Simulation summary

At the B3LYP-D4/C-PCM level, the second intermediate in the aqueous cleavage of the Si-N bond of Si(NH2)3-NHSiH3 (a cluster model of silicon nitride) by water (helped by HF) (3 further explicit waters, etchant at 1 mol/L, associative path; at this point: adduct) shows a Si–N distance to the leaving group of 1.748 Å, a length of the new Si-O bond of 1.769 Å and an angle between the newly formed bond and the leaving-group bond of 93 °.
At the scalar-relativistic r2SCAN level, an isolated system of one neutral potassium atom and one neutral gallium atom (lowest unrestricted SCF solution located) shows an expectation value of the S² operator with the atoms 0.2 Å apart of 6.01, an expectation value of the S² operator with the atoms 0.25 Å apart of 2.00, an expectation value of the S² operator with the atoms 0.3 Å apart of 2.00, an expectation value of the S² operator with the atoms 0.35 Å apart of 0.00, an expectation value of the S² operator with the atoms 0.4 Å apart of 0.00 and an expectation value of the S² operator with the atoms 0.45 Å apart of 0.00.
According to HSE06 + Boltzmann transport with a constant mean free path, Lu3Ir2Ge3 (Cmcm) (r2SCAN structure, axes a < b < c) (remark: not checked against measurements) has a transverse Lorentz-force magnetoresistance Δρ/ρ (mean over three axes, B × MFP = 100 T nm) of 1.4 %, a transverse Lorentz-force magnetoresistance Δρ/ρ (mean over three axes, B × MFP = 1000 T nm) of 40 %, an orbital magnetoresistance with field parallel to current (average of three axes, B times mean free path = 100 T nm) of 0.54 % and an orbital magnetoresistance with field parallel to current (average of three axes, B times mean free path = 1000 T nm) of 9.0 %.
At the r²SCAN level, an In vacancy defect paired with Sn incorporated on the In sublattice (Vac_In–Sn_In) in c-In₂O₃ (charge -2, on the In site with 6 O at 2.18 Å and the In site with 6 O at 2.13 to 2.23 Å, atom: O with 1 Sn at 2.01 Å and 2 In at 2.08 to 2.19 Å, 2.0 Å from the defect) shows a ground-state q_Bader(O) of -1.27 e and a Δq_Bader(O) relative to the pristine bulk of 0.02 e.
At the r2SCAN-D4//ωB97X-D3(BJ) level, the gas-phase dissociation HfF4(NHMe2) → HfF3(NHMe2) + F (remark: not checked against measurements) shows an energy required to break the bond at T = 0 K of 6.99 eV.
According to vdW-DF2, atomic Br adsorbed on bare CoSi2(111), ending in a Si-Co-Si trilayer (coverage of 0.91 nm⁻²) has a shortest interfacial Br-Si bond, adsorbate Br to substrate Si of 2.46 Å.
According to scalar-relativistic ωB97M-V, an isolated system of one neutral carbon atom and one neutral zirconium atom (lowest-lying state found, measured from the free-atom dissociation limit) (remark: not checked against measurements) has an interaction energy at a separation of 1.5 Å of -3.574 eV.
According to LDA on r2SCAN+rVV10 geometries, a proton bound to oxygen at the 180-degree domain wall on (010) in polar orthorhombic (Pca21) Hf₀.₅Zr₀.₅O₂ (sign change of the tetragonal order parameter at a locally Pbca wall, polar sheets in register, layer-by-layer cation order along c, charge +1 defect at (x, y, z) = (0.25, 0.25, 0.25) of the nonpolar parent cell, 4-fold O site, one every 53 Å² of wall, O crosses the metal plane during wall migration) (remark: not checked against measurements) has a domain-wall propagation barrier in the absence of the defect, at equal wall area of 0.766 eV.
According to LAK on r2SCAN geometries, an O atom (neighbours Ga at 1.88 Å (which has 4 O), Zn at 1.99 Å (5 O), Zn at 2.18 Å (4 O), In at 2.23 Å (6 O); 2.59 Å from the defect) at interstitial H (charge -1; as H on metal; nearest metals Zn at 1.7 Å, In at 2.1 Å, Zn at 2.3 Å, Ga at 2.6 Å and In at 3.2 Å) in amorphous phase of In-Ga-Zn-O with 1:1:2 cation stoichiometry (remark: such values missed their lab check; a learned potential made the glass; usually not the lowest form at this charge) has a nuclear quadrupole coupling constant C_Q of ¹⁷O of 2.75 MHz and an EFG asymmetry parameter η of 0.76.
According to CCSD(T)//ωB97X-D3(BJ), the electron-attachment-induced cleavage of vapor-phase GaCl₂(NH₂) into neutral GaCl(NH₂) and the atomic chlorine anion (remark: not checked against measurements) has a thermochemical onset at 0 K of 0.85 eV.
At the scalar-relativistic Hartree-Fock level, an isolated system of one neutral lithium atom and one neutral cesium atom (lowest-lying state found, measured from the free-atom dissociation limit) (remark: not checked against measurements) shows an interaction energy at a separation of 0.1 Å of 10939.1 eV, an interaction energy at a separation of 0.125 Å of 7575.6 eV, an interaction energy at a separation of 0.15 Å of 5549.2 eV, an interaction energy at a separation of 0.2 Å of 3291.2 eV, an interaction energy at a separation of 0.25 Å of 2086.4 eV and an interaction energy at a separation of 0.3 Å of 1388.3 eV.
According to r2SCAN+rVV10, a single Ag adatom on Ag(111) under 3% of biaxial compression has a shortest distance to an Ag atom at the most stable adsorption site of 2.72 Å, a Δz from the clean surface's topmost atom, at the most stable binding site of 2.14 Å, a q_Bader at the most stable adsorption site of 0.03 e, an absolute value of the Hirshfeld-projected spin moment on the adatom, most stable site of 0.00 μ_B and a hcp versus fcc hollow energy difference, hcp minus fcc of 0.001 eV.